1. I-adsorbed Ir(111) (θ = 1.3 I/nm², initially adsorbate-free surface), removal of one surface atom as Ir(g), surface area of 0.76 nm² per cell: r2SCAN+rVV10 (remark: not checked against measurements; an upper bound) energy of removal at the most favourable site found, using surface ligands where any are needed 9.13 eV
2. amorphous InGaZnO₄ with a low mass density of 5.53 g cm⁻³, O atom (bonded to 2 Ga and 1 Zn; 3.27 Å from the defect) at an O vacancy (charge +2; the missing O was bonded to 1 In, 1 Ga and 2 Zn; nearest metals Ga at 2.4 Å, In at 2.5 Å, Zn at 2.5 Å, Zn at 2.8 Å and Ga at 3.2 Å): r²SCAN (remark: such values missed their lab check; a learned potential made the glass) NQCC C_Q for ¹⁷O 4.75 MHz, quadrupolar asymmetry 0.60